Simulation summary

At the HSE06 level, a Ge dangling-bond site (backing atoms Ge, Ge, O) with incorporated fluorine in the vicinity of the interface of SiO2 with (001)-oriented Ge (distance from interface 1 into the Ge: 0.6 Å) (remark: one site in one model; the site was built around H, so may be tight; a lower structure may be missing; not checked against measurements) shows a passivation energy relative to F2 molecules (negative if exothermic) with the Fermi level at Ge midgap of -3.79 eV and an E(products) − E(reactants) for passivation by HF yielding 1/2 H2, with εF at germanium midgap of -0.89 eV.
At the rev-vdW-DF2//r²SCAN+rVV10 level, the reaction [C4H10O3P]* + Mo(CO)6 → [C4H10O3P]Mo(CO)5* + CO at a full inhibitor layer of butylphosphonic acid (bound by BuPO3H2 + OH* → PC4H10O3* + H2O; 3.4 per nm²) on amorphous SiO2 with 4.1 OH per nm² (1.45 nm² cell) (remark: not checked against measurements; one patch of a glass that a learned potential made; the separated products may be too high; the slab has a lower form) shows a ΔE_rxn (separated reactants → separated products) of 0.67 eV.
According to PBEsol, a Ti vacancy defect (Vac(Ti)) in TiAl2 (space group Cmmm) (cell chosen so that a < b) (remark: the same calculation in r2SCAN missed its lab check on diffusion in compounds) has an a-axis diffusion barrier of 2.37 eV, a Qa (E_f + Em), stoichiometric crystal at 300 °C of 3.79 eV, an Em along b of 2.37 eV and an E_f + Em for diffusion along [010], stoichiometric crystal at 300 °C of 3.79 eV.
According to scalar-relativistic r²SCAN, a single gas-phase pair of neutral K and Ru atoms (lowest electronic state identified) has a HOMO eigenvalue at an interatomic distance of 2 Å of -3.08 eV, a HOMO eigenvalue at an interatomic distance of 2.2 Å of -2.60 eV, a HOMO eigenvalue at an interatomic distance of 2.4 Å of -3.36 eV and a HOMO eigenvalue at an interatomic distance of 2.6 Å of -3.31 eV.
According to rev-vdW-DF2//r²SCAN+rVV10, the reaction HfCl4 → HfCl3* + Cl* at a full inhibitor layer of trimethoxy(propyl)silane (bound by Si(nPr)(OMe)3 + H* → SiC5H13O2* + CH4O; 2.5 per nm²), less one molecule per cell, on a-HfO2 (6.7 OH/nm²) (lateral cell area: 1.19 nm²) (remark: not checked against measurements; from a constrained structure, not a true saddle; one patch of a glass that a learned potential made) has a transition-state level, with the zero of energy at the separated reactants of -0.78 eV, an ETS − EIS, with the adsorbed state as initial state (IS) of 0.69 eV and a ΔETS, inhibited minus uninhibited surface, each at its best site of 0.98 eV.
At the B3LYP-D4/C-PCM level, transition state 1 of the Si(NH2)3-NHSi(CH3)3 + HF2⁻ reaction in water (Si–N scission, cluster model of SiCN) (3 further explicit waters, etchant at 1 mol/L, associative path; at this point: Si-F forms) shows a silicon–nitrogen separation along the bond to the leaving group of 1.708 Å, a magnitude of the imaginary wavenumber of 146 1/cm, a silicon–fluorine separation along the forming bond of 2.280 Å and an attack angle relative to the bond to the leaving group of 82 °.
According to r²SCAN, Cu on Ga's site next to O on As's site in zinc-blende GaAs (space group F-43m) (in its lowest form at each charge) has an ε(0/1-) − Ev of 0.14 eV, a dε(0/-1)/dP, referenced to the VBM of -3 meV/GPa and a ∂(E_CBM − ε(0/-1))/∂P of 114 meV/GPa.
According to PBEsol on r²SCAN+rVV10 geometries, a free-standing (011) slab of monoclinic (P21/c) ZrO2 with 8 cation layers (HF coverage of 3 per 38 Å² on each side) (remark: not checked against measurements) has a specific surface energy (mean of both faces, relative to the crystal and free HF at 0 K) of -0.9 J m⁻², an energy measured from the monoclinic (P21/c) bulk and a reservoir of free HF at 0 K of -256.2 meV per cation and an adsorption energy per HF relative to the bare film (negative if favorable) of -1.859 eV.